Computed values

compound	space group	method	result
Ta$_{5}$Pt$_{2}$Ge	I4/mcm, No. 140	DFT (r2SCAN)	heat of formation -0.44 eV per atom
Cr$_{3}$MnB$_{4}$	Pmm2, No. 25	DFT (PBE)	volume 8.3 A^3/atom